## short-circuited Mo(110)/Pca2_1-Hf0.5Zr0.5O2(001)/Mo(110) heterostructure, 8 cation planes thick, ordered alloy, bcc Mo strained to fit the film, single domain, polarization counted from cubic fluorite, with Si in place of all the outermost cations at its top interface, polarized toward the top interface, at the interface that the polarization points away from
r²SCAN+rVV10 results
remark: not checked against measurements; an interface reacted
2D density of Zr(film)···Mo(electrode) close contacts: 13.9 per nm²
smallest interatomic separation between film-side Zr and electrode-side Mo: 2.93 angstrom
mean contact distance d(Zr_film–Mo_electrode): 3.39 angstrom